4H-CSi, fluorine–scandium complex ($\mathrm{F_{i}}$–$\mathrm{Sc_{Si}}$), 4H polytype, charge -1, spin 1/2, on the quasi-cubic site of Si, about C1 symmetry, nucleus: Si with 4 C at 1.87 to 1.89 Å, 4.38 Å from the atom with the most spin by r²SCAN on HSE06 geometries (remark: this charge is never the stable one; the isotropic part lacks core polarization) -> ²⁹Si isotropic hyperfine coupling constant -18.6 MHz, ²⁹Si anisotropic hyperfine parameter b (with A∥ = a + 2b) -3.67 MHz
diamond cubic Si (Fd-3m), Zn on Si's site next to interstitial Li, charge 0, spin 1/2, about C1 symmetry, nucleus: Si with 3 Si at 2.33 to 2.37 Å, 1 Zn at 2.50 Å and 1 Li at 2.68 Å, with the most spin by r²SCAN on HSE06 geometries (remark: probably depends on the cell's size; the isotropic part lacks core polarization) -> ²⁹Si isotropic hyperfine coupling constant -63.3 MHz, ²⁹Si anisotropic hyperfine parameter b (with A∥ = a + 2b) -19.7 MHz